AMSET without the carriers' screening of phonons (r2SCAN's bands fitted to HSE06's, with spin-orbit coupling) run on Y3InSe6 [Cmc2_1, No. 36] finished: fraction of hole scattering due to polar phonons in the pure crystal at 900 K = 97 %, best-to-worst-axis S²σ ratio at 900 K from AMSET, at the hole concentration that maximises the best-axis S²σ = 4.2, p-type PF_max (AMSET, best axis, 900 K) = 7.3 μW/(cm K²), σ (p = 10¹⁹ cm⁻³, 900 K, AMSET) = 7 S/cm, hole drift mobility μ computed using AMSET at a carrier density of 10¹⁹ cm⁻³ and 900 K = 4 cm²/Vs